First-principles data

[RPBE] single Cu adatom on clean TiN(100) (remark: the same calculation in r2SCAN+rVV10 missed its lab check on metal adatoms; the program warned about an electronic state): energy of adsorption from the free atom (negative for stable adsorption) = -1.302 eV
[HSE06 + a hydrogenic model with r2SCAN's band mass] 2H-MoSe2, interstitial Na (remark: a lower state may be missing; this method missed its lab check): ε(0/+1) − E_v = 1.36 eV, E_c − ε(0/+1) = 0.05 eV
[DFT-r2SCAN] amorphous In-Ga-Zn oxide (In:Ga:Zn = 4:1:1), O atom (bonded to 3 In and 1 Zn; 2.62 Å from the defect) at an O vacancy (charge 0; the missing O was bonded to 3 In and 1 Zn; nearest metals Zn at 1.9 Å, In at 2.0 Å, In at 2.1 Å, In at 2.3 Å and In at 3.7 Å) (remark: not checked against measurements; a learned potential made the glass; it may ionize in a larger cell; with the core hole its sign may differ): O 1s XPS binding energy shift (initial-state approximation) referenced to the mean of all O sites in the defect-free film = 0.13 eV, initial-state oxygen 1s core-electron binding energy minus that of the same atom without the defect = 0.31 eV
[r2SCAN + one-dimensional multiphonon theory with HSE06 coupling] diamond cubic Si, defect pair of interstitial H and interstitial O, total magnetic moment 0 μB for q = +1 and 1 μB for q = 0 (remark: one charge is never the lowest (negative U); from an extrapolated curve; other routes probably dominate; near or past the s-wave limit, so it only shows fast capture; such values missed their lab check badly, and real capture can be far faster): electron trapping cross-section at room temperature, direct multiphonon mechanism, trap charge +1 before capture = 1.3e-13 cm²
[detailed balance with unit sticking on optB88-vdW//rev-vdW-DF2] HCl adsorbed on the Ru(0001) surface (remark: the same calculation in rev-vdW-DF2 missed its lab check on binding energies; some starts fell apart, so it may be short-lived): log10 k_des (s⁻¹) at 200 °C = 10.5, log10 k_des (s⁻¹) at 300 °C = 11.1, log10 k_des (s⁻¹) at 400 °C = 11.4
[r2SCAN with semicore states] non-crystalline InGaZnO4 formed by cooling at 3 kelvin per picosecond, O atom (bonded to 2 In, 1 Ga and 1 Zn at 1.85 to 2.52 Å), quenched sample no. 8, free of defects (remark: such values missed their lab check; a learned potential made the glass): NQCC C_Q for ¹⁷O = 3.21 MHz
[scalar-relativistic r2SCAN] F + Os system (two neutral atoms in free space), lowest state found, E(AB) − E(A) − E(B) (remark: not checked against measurements): interatomic potential energy U(r) at r = 0.5 Å = 1001.2 eV, interatomic potential energy U(r) at r = 0.6 Å = 539.9 eV, interatomic potential energy U(r) at r = 0.7 Å = 297.5 eV
[scalar-relativistic r2SCAN] an isolated pair of neutral Mo and Os atoms, lowest electronic state found, relative to the separate atoms (remark: not checked against measurements): interatomic potential energy U(r) at r = 0.35 Å = 10659.8 eV, interatomic potential energy U(r) at r = 0.4 Å = 7309.5 eV, interatomic potential energy U(r) at r = 0.45 Å = 5098.7 eV, interatomic potential energy U(r) at r = 0.5 Å = 3597.2 eV, interatomic potential energy U(r) at r = 0.6 Å = 1924.1 eV, interatomic potential energy U(r) at r = 0.7 Å = 1103.2 eV
[optB88-vdW//r2SCAN+rVV10] amorphous SiO2 with 4.1×10¹⁴ OH/cm², reaction O-[C3H9Si]* + MoCp2H2 → O-MoH(C5H5)2* + [C3H9Si]H (MoCp2H2 = bis(cyclopentadienyl)dihydridomolybdenum) at a full inhibitor layer of (dimethylamino)trimethylsilane (bound by SiMe3(NMe2) + H* → SiC3H9* + C2H7N; 2.8 per nm²), less one molecule per cell,, slab cell with a surface area of 1.45 nm² (remark: not checked against measurements; one patch of a glass that a learned potential made; the slab has a lower form): reaction energy from the separated reactants to the adsorbed products = 0.49 eV, reaction energy between isolated reactants and isolated products = 1.36 eV
[DFT-r2SCAN] NiAl intermetallic (Pm-3m), O–O complex, with each O sitting off-centre in its own Ni vacancy,, CsCl structure, 108-atom host supercell (remark: not checked against measurements; may include binding to the vacancy beside O; the two sharing one site, which wasn't tried, may be lower; the interaction reaches far, so further shells and periodic images may matter): binding energy of the lowest-energy configuration found (positive = attractive) = 1.344 eV
[r2SCAN+rVV10] slab model of the monoclinic ZrO2 (-101) surface (P21/c, free-standing, 8 cation layers), adsorbate density 2 H2O/35 Å² on each face (remark: not checked against measurements): average cation Bader charge in cation layer 1 from the surface (averaged over both surfaces) = 2.67 e, average cation Bader charge in cation layer 2 from the surface (averaged over both surfaces) = 2.67 e, average cation Bader charge in cation layer 3 from the surface (averaged over both surfaces) = 2.67 e, average cation Bader charge in cation layer 4 from the surface (averaged over both surfaces) = 2.67 e
[LC-ωPBE-D3(BJ)/SMD//B3LYP-D4 with no outer waters] aqueous conversion of [RuF2(OH)4]²⁻ (octahedral, triplet) to [RuF2(OH)4]²⁻ (octahedral, singlet) (remark: not checked against measurements): standard Gibbs free energy change at 25 °C = 81.3 kJ/mol